formula, system, method, theoretical density [g/cm³], effective frequency of the polar phonons [1/cm]
"P42/nmc tetragonal ZrO2, Sc on 6.25% of cation sites, compensating O vacancies on 1.56% of O sites", "clamped to the polar phase's (001) plane at +1% biaxial strain, in its own lowest orientation, one quasi-random Zr30Sc2O63 cell", r2SCAN+rVV10, 5.802, 175